DFT results

At the MS-B86bl level, MnPt2Li (Fm-3m) (remark: not the ground state) shows a DOS near E_F (about ±0.2 eV) of 0.372 states/eV per atom, a mean Fermi speed of 5.554 10⁵ m/s, a spin polarization around the Fermi energy of 25.72 % and a highest spin moment of any atom of 3.842 μ_B.